DFT results

α-quartz SiO₂ [P3₂21, no. 154], Ag_Si, spin-1 center in the +1 charge state, symmetry close to C1 by r2SCAN on HSE06 geometries (remark: a lower, rearranged state exists; may be spin-contaminated) => integrated spin density summed over all Ag sites 0.06 electrons, integrated spin density summed over all O sites 1.96 electrons, integrated spin density summed over all Si sites -0.02 electrons
diamond-cubic Ge [Fd-3m], Ag on Ge's site, at the measured lattice, charge -2, spin 1/2, about Cs symmetry by r2SCAN on HSE06 geometries (remark: probably depends on the cell's size; sensitive to the k-mesh) => integrated spin density summed over all Ag sites 0.13 electrons, integrated spin density summed over all Ge sites 0.87 electrons